With r2SCAN, we obtain for KAlGe [P-6m2, hexagonal] a calculated electronic band gap of 0.46 eV.

Calculations on Ca2IrPtZn [Cm, monoclinic] with HSE06 yield a calculated electronic band gap of 0.00 eV.

With HSE06, we obtain for SrHfV2O8 [C2/m, monoclinic] (uniaxial strain ε = -1.5% along [001]) a calculated electronic band gap of 4.61 eV.

With DD-RSH-CAM, we obtain for MgBi2Te4 [R-3m, rhombohedral] a calculated electronic band gap of 1.12 eV.

With HSE12s, we obtain for marcasite-type ruthenium dinitride (uniaxial strain ε = +1.5% along [001]) a calculated electronic band gap of 0.00 eV.

Calculations on strontium orthogermanate [I4/mmm, tetragonal] (+1% (001) biaxial strain) with HSE06 yield a calculated electronic band gap of 4.44 eV.

Calculations on ordered Ta0.75Nb0.25W [Cmmm, orthorhombic] with HSE06 yield a calculated electronic band gap of 0.00 eV.

With LDA+U, we obtain for O3-sodium ferrite (remark: not the ground state) a calculated electronic band gap of 1.40 eV.

Calculations on B7N5P2 [I-4m2, tetragonal] with HSE06 yield a calculated electronic band gap of 1.58 eV.

Calculations on antifluorite rubidium(I) oxide with r2SCAN yield a calculated electronic band gap of 1.81 eV.

With evGW0@r2SCAN, we obtain for ZrSnO4 [P-421m, tetragonal] (SL with (m, n) = (2, 2)) a calculated electronic band gap of 4.74 eV.

Calculations on BaCdLa2O5 [Immm, orthorhombic] with LDA yield a calculated electronic band gap of 1.72 eV.